First-principles data

* amorphous SiO$_2$ with 4.1 × 10¹⁴ OH groups/cm², reaction (O)2ZrCl2* + H2O → (O)2ZrCl(OH)* + HCl (co-reactant's ligand exchange; following O-H* + ZrCl4 → O-ZrCl3* + HCl and then O-H* + O-ZrCl3* → (O)2ZrCl2* + HCl; the grafted Zr is bonded to two O and one OH of the surface), cell area 1.45 nm²: transition-state theory on HSE06-D3(BJ)//r2SCAN+rVV10 with a CCSD(T) cluster correction (remark: r2SCAN+rVV10 missed its lab check on barriers; one patch of a glass that a learned potential made; the products lie above the transition state) log10 of the gas-surface reaction rate per available site (s⁻¹) at a reactant partial pressure of 1 Torr and 200 °C 2.0, log10 of the gas-surface reaction rate per available site (s⁻¹) at a reactant partial pressure of 1 Torr and 300 °C 1.9, log10 of the gas-surface reaction rate per available site (s⁻¹) at a reactant partial pressure of 1 Torr and 400 °C 1.9, log10 of the first-order rate constant in s⁻¹ for barrier crossing from the adsorbed state at 100 °C -0.6, log10 of the first-order rate constant in s⁻¹ for barrier crossing from the adsorbed state at 200 °C 2.0, log10 of the first-order rate constant in s⁻¹ for barrier crossing from the adsorbed state at 300 °C 3.7